First-principles data

Crystal & Symmetry & System & Functional & Remark & Ionisation energy [eV] & measured \\
\hline
CaV3O8 (110) & C2/m, #12 & film thickness 4.7 Å & r²SCAN & - & 6.4 & - \\
Ba3ZnN2O (110) & P4/mmm, #123 & film thickness 5.7 Å & HISS & - & 2.8 & - \\
ordered Mg0.2Hg0.6Zn0.2Te (11-20) & R3m, #160 & film thickness 6.8 Å & r2SCAN+D3(BJ) & - & 5.3 & - \\
HfS2Cl2 & - & I atom occupying a Cl lattice site (I_Cl) in a sheet, site fraction 1/12 & HSE03 & - & 6.6 & - \\
monoclinic La2MnNiO6 (010) & - & film thickness 5.4 Å & r2SCAN+rVV10 & - & 5.2 & - \\
B4 magnesium sulfide (11-20) & - & film thickness 10.1 Å & r²SCAN & - & 6.7 & - \\
Eu2CN2Cl2 (100) & C2/m, #12 & film thickness 14.2 Å & r²SCAN & - & 1.7 & - \\
KNa2VO4 (100) & I-42m, #121 & film thickness 5.7 Å & HSE03 & - & 6.5 & - \\
Sn2HgS3 (100) & I4/mmm, #139 & film thickness 7.9 Å & r²SCAN & - & 5.1 & - \\
YSbS3 (010) & P21/m, #11 & film thickness 8.1 Å & HSE06 & - & 6.0 & - \\
AlN (aluminum nitride) & P42/mnm, #136 & (110) surface plane, film thickness 5.6 Å & PBEsol & - & 6.1 & AlN (P63mc): ionisation energy = 9.5 eV (air-exposed epitaxial film, unchanged after sputter and anneal, synchrotron ARUPS) \\
CaYSe2F (100) & P4/nmm, #129 & film thickness 7.9 Å & BEEF-vdW & - & 5.1 & - \\
Bi2OS2 & C2/m, #12 & 2D sheet, 2-layer & LDA & - & 5.4 & - \\
Sc2Te3 & R-3 & (11-20) surface, 3.5 Å film & EV93 & - & 4.7 & - \\
SrGaN (100) & P4/nmm, #129 & film thickness 5.7 Å & HSEsol & doubtful: this k-mesh is coarse for a metal & 3.9 & - \\
HgGeS & - & (11-20) surface slab, t ≈ 9 Å, outermost Ge atoms replaced with Sn & r²SCAN & - & 4.7 & - \\